* YZn₂O₆ (P3̄1m, No. 162): LDA (remark: doubtful: it includes the strain energy of another functional's geometry) formation energy per atom -1.28 eV/atom
* NiAs-type BeTe (P6₃/mmc, No. 194): PBEsol atomic volume 18.7 Å³ per atom
* La₅InSe₄ (I4/m, No. 87), +2% strain along [110], no Poisson relaxation: PET-OMat-S (machine-learned potential) total energy per atom referenced to zero strain 3.736 meV atom⁻¹, uniaxial stress (+ tensile, − compressive) 1.941 GPa
* Pd₂CuSn (P4/mmm, No. 123), at a pressure of 4 GPa: HSE06 theoretical E_gap 0.00 eV
* TiTaFeCo (F-43m), -3% biaxial strain in the (001) plane, other dimensions held: LDA (VWN) magnetic moment 0.00 μB/atom
* Ta₂Fe₃Al (P4/mmm, No. 123): PBEsol average DOS within approximately ±0.2 eV of the Fermi level 0.689 states/eV per atom, electron spin polarization in an energy window around E_F 64.07 %, largest local spin magnetic moment μ_spin 0.986 μB
* CdHg₄SeTe₄ (Imm2, No. 44), ε_biax = -1% in the (001) plane: r2SCAN longest Cd bond length in the first coordination shell 2.847 Å, (001) out-of-plane strain 1.392 %
* BaSrSc4O8 (F-43m): r2SCAN formation energy per atom -3.57 eV/atom
* Zn₆S₅Te (R3, No. 146): PBEsol atomic volume 20.5 Å³ per atom
* Mg₅MnS₆ (C2/m, No. 12): revTPSS magnetic moment 0.42 μB/atom
* Mg6Pd4ZnCdSi4 (Cm): SG4 average DOS within approximately ±0.4 eV of the Fermi level 0.276 states/eV per atom
* defect chalcopyrite HgGa₂Se₄, uniaxial [001] strain of +1%: HSE06@PBE theoretical E_gap 1.77 eV; vs experiment: unstrained HgGa2Se4 (defect chalcopyrite, I-4): band gap 1.95 eV (298 K)
* V₃WCN₂ (Imm2, No. 44), ε_biax = +2.4% in the (010) plane: r2SCAN (remark: doubtful) total energy per atom referenced to zero strain 24.53 meV atom⁻¹
* Ta₂Nb₂MoP₅ (P6̄m2, No. 187), uniaxial [112̄0] strain of -1.5%: PET-OMat-S (machine-learned potential) atomic volume 15.6 Å³ per atom
* PuGe2 (P6/mmm): LDA (remark: not the ground state) lowest ω_opt(Γ) (< 0 if imaginary) -26.33 cm-1
* Hf2ZrSiO8 (P-42m), on the lattice of Hf2ZrTiO8: r2SCAN mean nearest-neighbour distance 1.907 Å, average distance from the Si site to its 4 nearest neighbors 1.681 Å
* Ba₅SnS₆ (C2/m, No. 12), ε_biax = +3% in the (100) plane: HSE06 longest Ba bond length in the first coordination shell 3.292 Å, (100) out-of-plane strain -2.916 %
* Ta₄ReTe₁₀ (Cm, No. 8), ε_biax = -2% in the (001) plane: r²SCAN+rVV10 average DOS within approximately ±0.4 eV of the Fermi level 0.462 states/eV per atom, total energy per atom referenced to zero strain 6.396 meV atom⁻¹, average of the two in-plane principal stresses (tension taken as positive) -1.869 GPa
* Ni3In (I4/mmm): r2SCAN (remark: doubtful: two programs disagree under PBEsol) crystal density 9.555 g cm⁻³
* AgCd₂AlS₄ (I4̄2m, No. 121): PBEsol incompressibility 67 GPa
* TiAlB₄ (P6/mmm, No. 191), ε_biax = -3% in the (112̄0) plane: MS2 theoretical E_gap 0.00 eV
* HfZrMoO₆ (Cm, No. 8): r2SCAN lattice constant a 15.47 Å, lattice parameter b 3.313 Å, cell length c 4.062 Å, crystal density 7.623 g cm⁻³, mean nearest-neighbour distance 2.068 Å, β angle of the conventional unit cell 104.9 °
* CdCuMg₂O₄ (Pmm2, No. 25): r²SCAN+rVV10 strong-absorption onset (α = 10 μm⁻¹) 2.953 eV, R(589 nm) 15.84 %, refractive index at 589 nm 2.319, extinction coefficient κ (λ = 589 nm) 0.076, refractive index at 193 nm 1.722, extinction coefficient κ (λ = 193 nm) 1.059
* Al₅As₄Sb (I4̄, No. 82): PET-MAD-S 1.6 (machine-learned potential) incompressibility 63 GPa